Task: estimate the r²SCAN+rVV10 result for Ba2In3Bi4 [Cmce].
Answer: Ba 5p orbital occupancy per atom 6.0, occupied Ba 5p band center relative to the Fermi level -14.44 eV, In 5s orbital occupancy per atom 1.4, occupied In 5s band center relative to the Fermi level -5.28 eV, In 5p orbital occupancy per atom 1.9 and Bi 6s orbital occupancy per atom 1.8

Task: estimate the r²SCAN+rVV10 result for RbKEu<sub>2</sub>Bi<sub>2</sub> [P4mm, no. 99].
Answer: Rb 4p orbital occupancy per atom 6.0, Rb 4p-band center vs. VBM (occupied states) -12.69 eV, K 3p orbital occupancy per atom 6.0, K 3p-band center vs. VBM (occupied states) -15.67 eV, Eu 5d orbital occupancy per atom 1.3 and Eu 4f orbital occupancy per atom 6.9

Task: estimate the r²SCAN result for Ti6InSb [Pm-3].
Answer: Sb 5s orbital occupancy per atom 1.5, occupied Sb 5s band center relative to the Fermi level -10.68 eV, Sb 5p orbital occupancy per atom 3.8 and occupied Sb 5p band center relative to the Fermi level -4.07 eV

Task: estimate the r²SCAN+rVV10 result for Ba8As3PCl4 [R-3m].
Answer: P 3p orbital occupancy per atom 5.0, P 3p-band center vs. VBM (occupied states) -0.40 eV, Cl 3p orbital occupancy per atom 5.8 and Cl 3p-band center vs. VBM (occupied states) -4.66 eV

Q: What does r²SCAN+rVV10 give for Ba<sub>4</sub>ZnGa [P4/mmm, no. 123]?
A: The Ba 5p orbital occupancy per atom is 6.0, the occupied Ba 5p band center relative to the Fermi level is -14.27 eV, the Zn 3d orbital occupancy per atom is 10, the occupied Zn 3d band center relative to the Fermi level is -7.13 eV, the Ga 4s orbital occupancy per atom is 1.7 and the occupied Ga 4s band center relative to the Fermi level is -5.56 eV.

Task: estimate the r²SCAN result for Ag<sub>7</sub>Ga<sub>2</sub>Al<sub>2</sub> [Imm2, no. 44].
Answer: Ag 4d orbital occupancy per atom 9.8, occupied Ag 4d band center relative to the Fermi level -5.35 eV, Ga 4s orbital occupancy per atom 1.4, occupied Ga 4s band center relative to the Fermi level -6.72 eV, Ga 4p orbital occupancy per atom 2.6 and occupied Ga 4p band center relative to the Fermi level -3.45 eV

Task: estimate the r²SCAN+U+rVV10 result for Co(NO3)2·2H2O [P21/c].
Answer: O 2p orbital occupancy per atom 4.6 and O 2p-band center vs. VBM (occupied states) -3.85 eV

Q: What does r²SCAN+rVV10 give for Cs<sub>2</sub>HfBi<sub>2</sub> [Ibam, no. 72]?
A: The Cs 5p orbital occupancy per atom is 6.0, the Cs 5p-band center vs. VBM (occupied states) is -9.73 eV, the Hf 5d orbital occupancy per atom is 2.7, the Bi 6s orbital occupancy per atom is 1.7, the Bi 6s-band center vs. VBM (occupied states) is -10.37 eV and the Bi 6p orbital occupancy per atom is 4.1.

Q: What does r²SCAN give for perovskite CaRhO<sub>3</sub> [Pnma, no. 62]?
A: The Rh 4d orbital occupancy per atom is 7.0, the occupied Rh 4d band center relative to the Fermi level is -3.46 eV, the O 2p orbital occupancy per atom is 5.0 and the occupied O 2p band center relative to the Fermi level is -3.50 eV.

Task: estimate the r²SCAN result for CaLa<sub>2</sub>Ga<sub>2</sub> [P4/mbm, no. 127].
Answer: Ga 4p orbital occupancy per atom 2.4 and occupied Ga 4p band center relative to the Fermi level -1.00 eV

Q: What does r²SCAN+U give for NaMnAm<sub>3</sub>Ti<sub>3</sub>O<sub>12</sub> [P1, no. 1]?
A: The Mn 3d orbital occupancy per atom is 5.1, the Mn 3d-band center vs. VBM (occupied states) is -2.75 eV, the Am 6d orbital occupancy per atom is 1.1, the Am 6d-band center vs. VBM (occupied states) is -4.87 eV, the Am 5f orbital occupancy per atom is 6.2 and the Am 5f-band center vs. VBM (occupied states) is -0.96 eV.

Task: estimate the r²SCAN+rVV10 result for KC<sub>6</sub>OF<sub>5</sub>·2H<sub>2</sub>O [C2/c, no. 15].
Answer: K 3p orbital occupancy per atom 6.0, K 3p-band center vs. VBM (occupied states) -12.29 eV, H 1s orbital occupancy per atom 0.4, H 1s-band center vs. VBM (occupied states) -7.62 eV, C 2p orbital occupancy per atom 2.3 and C 2p-band center vs. VBM (occupied states) -6.45 eV

Q: What does r²SCAN give for ZrTi<sub>2</sub>AgC [P4/mmm, no. 123]?
A: The Zr 4d orbital occupancy per atom is 3.1, the occupied Zr 4d band center relative to the Fermi level is -2.21 eV, the Ti 3d orbital occupancy per atom is 2.8, the occupied Ti 3d band center relative to the Fermi level is -1.75 eV, the Ag 4d orbital occupancy per atom is 9.7 and the occupied Ag 4d band center relative to the Fermi level is -4.95 eV.

Q: What does r²SCAN give for BaSrPtAg [Amm2, no. 38]?
A: The Ba 5p orbital occupancy per atom is 6.0, the occupied Ba 5p band center relative to the Fermi level is -14.08 eV, the Pt 5d orbital occupancy per atom is 9.5, the occupied Pt 5d band center relative to the Fermi level is -2.54 eV, the Ag 4d orbital occupancy per atom is 9.9 and the occupied Ag 4d band center relative to the Fermi level is -5.21 eV.

Q: What does r²SCAN+U give for Er<sub>5</sub>Mo<sub>2</sub>O<sub>12</sub> [C2, no. 5]?
A: The Er 5d orbital occupancy per atom is 1.2, the Er 5d-band center vs. VBM (occupied states) is -3.86 eV, the Mo 4d orbital occupancy per atom is 3.7, the Mo 4d-band center vs. VBM (occupied states) is -4.66 eV, the O 2p orbital occupancy per atom is 4.9 and the O 2p-band center vs. VBM (occupied states) is -3.58 eV.

Q: What does r²SCAN give for Pd<sub>5</sub>CuBi<sub>2</sub> [Pmma, no. 51]?
A: The Pd 4d orbital occupancy per atom is 9.4, the occupied Pd 4d band center relative to the Fermi level is -2.77 eV, the Cu 3d orbital occupancy per atom is 9.8, the occupied Cu 3d band center relative to the Fermi level is -2.49 eV, the Bi 6s orbital occupancy per atom is 1.8 and the occupied Bi 6s band center relative to the Fermi level is -11.17 eV.

Task: estimate the r²SCAN result for LaNbIr<sub>2</sub>Al [I-4m2, no. 119].
Answer: La 5d orbital occupancy per atom 2.1, occupied La 5d band center relative to the Fermi level -2.61 eV, La 4f orbital occupancy per atom 0.2, occupied La 4f band center relative to the Fermi level -2.16 eV, Nb 4d orbital occupancy per atom 4.2 and occupied Nb 4d band center relative to the Fermi level -2.75 eV

Task: estimate the r²SCAN result for InSn<sub>3</sub> [Immm, no. 71].
Answer: Sn 5p orbital occupancy per atom 2.4 and occupied Sn 5p band center relative to the Fermi level -3.09 eV

Task: estimate the r²SCAN result for LaPdCuAl5 [Imm2].
Answer: La 5d orbital occupancy per atom 2.2, occupied La 5d band center relative to the Fermi level -2.43 eV, La 4f orbital occupancy per atom 0.2, occupied La 4f band center relative to the Fermi level -1.65 eV, Pd 4d orbital occupancy per atom 9.3 and occupied Pd 4d band center relative to the Fermi level -4.50 eV

Q: What does r²SCAN give for MgRhIrGe [F-43m]?
A: The Rh 4d orbital occupancy per atom is 8.6, the occupied Rh 4d band center relative to the Fermi level is -3.33 eV, the Ir 5d orbital occupancy per atom is 8.4, the occupied Ir 5d band center relative to the Fermi level is -3.53 eV, the Ge 4s orbital occupancy per atom is 1.4 and the occupied Ge 4s band center relative to the Fermi level is -10.64 eV.

Task: estimate the r²SCAN result for BaSrCa<sub>2</sub> [P4mm, no. 99].
Answer: Ba 5p orbital occupancy per atom 6.0 and occupied Ba 5p band center relative to the Fermi level -14.63 eV

Task: estimate the r²SCAN result for LuOsO4 [P-1].
Answer: Lu 5d orbital occupancy per atom 1.1, Lu 5d-band center vs. VBM (occupied states) -4.29 eV, Lu 4f orbital occupancy per atom 14, Lu 4f-band center vs. VBM (occupied states) -3.04 eV, Os 5d orbital occupancy per atom 5.3 and Os 5d-band center vs. VBM (occupied states) -4.38 eV

Q: What does r²SCAN give for antiperovskite Ni<sub>3</sub>PdN?
A: The Ni 3d orbital occupancy per atom is 8.7, the occupied Ni 3d band center relative to the Fermi level is -1.90 eV, the Pd 4d orbital occupancy per atom is 9.4, the occupied Pd 4d band center relative to the Fermi level is -2.68 eV, the N 2p orbital occupancy per atom is 4.3 and the occupied N 2p band center relative to the Fermi level is -6.53 eV.

Q: What does r²SCAN+U give for NiGeSbO<sub>6</sub> [P-31c, no. 163]?
A: The Ni 3d orbital occupancy per atom is 8.1, the Ni 3d-band center vs. VBM (occupied states) is -2.55 eV, the Ge 4s orbital occupancy per atom is 0.6, the Ge 4s-band center vs. VBM (occupied states) is -7.77 eV, the Ge 4p orbital occupancy per atom is 0.9 and the Ge 4p-band center vs. VBM (occupied states) is -4.69 eV.